missing oxygen atom with 2 added hydrogen atoms near the interface of SiO2 with the polar faces of GaN, 1.4 Å from the N-face GaN (000-1) interface (interface 2) into the amorphous SiO2 / r2SCAN (remark: one site in one model; the passivant doesn't stay bonded at the defect; a nearby site is lower; a lower state of another sort isn't counted; includes a wider rearrangement of the stack; the same calculation in HSE06 missed its lab check) / trap energy E_T − E_V for the +4/+2 transition, with respect to the GaN valence band 0.51 eV
missing N atom near the interface of a Si3N4 film on GaN(1-100), 1.6 Å from the interface 2 plane, in GaN, coordinated to 4 Ga / TASK (remark: one site in one model; one charge is only metastable; a charge may be bound only by the small cell; the same calculation in HSE06 missed its lab check) / trap energy E_T − E_V for the -2/-3 transition, with respect to the GaN valence band 3.69 eV
Ga vacancy decorated with H near the interface of an Al2SiO5 overlayer on GaN(0001), interface 1 (Al2SiO5 on Ga-polar GaN(0001)), 3.5 Å into the GaN / r2SCAN (remark: one site in one model; the defect moves or rebonds away from this site; includes a wider rearrangement of the stack; an unsure charge correction; the same calculation in HSE06 missed its lab check) / trap energy E_T − E_V for the +4/+3 transition, with respect to the GaN valence band 0.09 eV / trap energy E_T − E_V for the +3/+2 transition, with respect to the GaN valence band 1.11 eV / trap energy E_T − E_V for the +3/-1 transition, with respect to the GaN valence band 1.00 eV
near-interface O interstitial at Al2O3 on GaN(0001), 0.1 Å into the amorphous Al2O3 from interface 2, the N face, (000-1), of GaN against Al2O3, bonded to 3 Al at charge 0, bonded to 3 Al at charge -2 / HSE06 (remark: one site in one model; includes a wider rearrangement of the stack; the defect moves or rebonds away from this site; not converged with the cell's size; its depth differs with its charge; this method missed its lab check) / trap energy E_T − E_V for the 0/-2 transition, with respect to the GaN valence band 1.55 eV / E_c − E(0/-2), GaN 1.66 eV / 0/-2 trap level above the valence band edge of amorphous Al2O3 2.82 eV / E_CBM(a-Al2O3) − ε(0/-2) 2.62 eV
vacant Al site close to the coherent, pseudomorphic Al0.25Ga0.75N/GaN(0001) interface, in Al0.25Ga0.75N, 1.0 Å from interface 2 (GaN (000-1), N face, against Al0.25Ga0.75N), 4 N neighbours / TASK (remark: one site in one model; one charge is only metastable; the defect moves or rebonds away from this site; a broken-symmetry spin state; the same calculation in HSE06 missed its lab check) / trap energy E_T − E_V for the +2/+1 transition, with respect to the GaN valence band -0.34 eV
gallium vacancy in the vicinity of the interface between a pseudomorphic Al0.5Ga0.5N layer and GaN(0001), interface 2: N-polar GaN(000-1) against Al0.5Ga0.5N, site 1.6 Å into GaN with 4 N neighbours / HISS (remark: one site in one model; a metastable level in HSE06; the defect moves or rebonds away from this site; not converged with the cell's size; the same calculation in HSE06 missed its lab check) / trap energy E_T − E_V for the +3/+2 transition, with respect to the GaN valence band 1.33 eV
near-interface N dangling bond back-bonded to three Ga atoms in HfO2/GaN(0001), interface 2 (HfO2 on N-polar GaN(000-1)), 1.3 Å into the GaN / r2SCAN (remark: one site in one model; the same calculation in HSE06 failed its lab check on Si and SiC) / trap energy E_T − E_V for the 0/-1 transition, with respect to the GaN valence band 0.62 eV